Calculated properties

HSE run on MnSr5S6 (C2/m, #12) finished: computed least direct gap = 3.44 eV
r²SCAN run on Pt2Nd3 (R-3, #148) finished: interband ε2 (0.5 eV) = 92, interband ε2 (0.75 eV) = 54, interband ε2 (1 eV) = 39, interband ε2 (1.25 eV) = 31, interband ε2 (1.5 eV) = 25, interband ε2 (2 eV) = 18